DFT results

gallium nitride, aluminum-vacancy pair (Al(Ga)–V(Ga)), charge -1, C1 symmetry, local vibrational mode: the 3rd highest of 5, in a phonon gap by r²SCAN → squared amplitude of the normalized mass-weighted eigenvector on a nearby N atom (larger value of 2 such atoms) 0.31, mode kinetic energy fraction on the defect Al 0.23, kinetic energy distribution (KED) fraction for one gallium atom in the vicinity of the defect 0.06, fractional contribution to the kinetic energy of the mode from one nitrogen atom located 1.90 Å from the defect aluminum 0.03, fractional contribution to the kinetic energy of the mode from one nitrogen atom located 1.81 Å from the defect aluminum 0.02, fractional contribution to the kinetic energy of the mode from one nitrogen atom located 1.91 Å from the defect aluminum 0.02